mBJ gives Lu2ScAlO6 (I4/m) (under 8 GPa) (remark: doubtful) a hole effective mass (harmonic mean over directions) of 1.553 m₀.